Compound  Space group  Functional  Calculated G0W0+BSE optical gap [eV]  Lowest G₀W₀-BSE excitation energy at Q = 0 [eV]  Calculated exciton binding energy included in the optical gap [eV]
rubidium metatitanate  Cmcm  G0W0 with the Bethe-Salpeter equation (from r²SCAN)  4.50  4.50  1.54